Computed values

Task: estimate the r²SCAN result for hexagonal ScRhGe in P-62m, No. 189 (-1.6% uniaxial deformation along [11-20]).
Answer: V/N 16.3 A^3/atom

Q: What does r²SCAN give for monoclinic Ta2Nb7 in C2/m, No. 12 (at 4 GPa) (remark: doubtful: the k-mesh, or the interpolation on it, may be too coarse)?
A: The unit cell dimension a is 13.64 Å, the lattice parameter b is 4.630 Å and the c-axis length is 5.400 Å.

Task: estimate the LAK result for SnPtS4 in Pma2.
Answer: average electron effective mass 0.72 mₑ

Q: What does HLE17 give for tetragonal Hf2RuNiBi2 in I-42d, No. 122 (remark: doubtful: the gap is so narrow that the bands may be inverted)?
A: The hole effective mass (harmonic mean over directions) is 0.345 mₑ.

Q: What does GGA-PBEsol give for tetragonal MgFe2Pd9 in I4/mmm, No. 139 (I4/mmm chemical order, 67% hetero-pairs)?
A: The formation energy from the elements is -0.21 eV per atom.

Q: What does HSE give for tetragonal BaPt2As in I-42d, No. 122?
A: The formation energy from the elements is -0.95 eV per atom.

Task: estimate the LDA result for cubic DyCuPb in F-43m, No. 216.
Answer: net magnetization 1.62 Bohr magnetons per atom

Task: estimate the r²SCAN result for tetragonal Y2ZnAl in P4/mmm, No. 123.
Answer: electronic DOS in a window of about ±0.2 eV centered on the Fermi energy 0.535 states/eV per atom, average band velocity magnitude at EF 3.913 10⁵ m/s, Voigt–Reuss–Hill shear modulus 43.07 GPa, Hill Young's modulus EH 106.4 GPa, single-crystal elastic constant C11 98.51 GPa and single-crystal elastic constant C12 47.24 GPa

Q: What does vdW-DF3-opt1 give for tetragonal MgNiN in P4/mmm, No. 123 (remark: doubtful: the average over energy may be far from the value at the Fermi level itself, and can even change the other way)?
A: The electronic DOS in a window of about ±0.2 eV centered on the Fermi energy is 0.655 states/eV per atom.

Task: estimate the HSE12s result for γ-MnS (moments alternating up-down-up-down).
Answer: theoretical electronic band gap 3.49 eV

Task: estimate the GGA-PBEsol result for monoclinic ordered Cd0.6Zn0.4S0.2Te0.8 in Cm, No. 8 (at 1 GPa).
Answer: hole effective mass (harmonic mean over directions) 0.175 mₑ

Task: estimate the r²SCAN result for monoclinic HfTa4C3N in Cm, No. 8 (-0.5% uniaxial deformation along [100]).
Answer: V/N 12.3 A^3/atom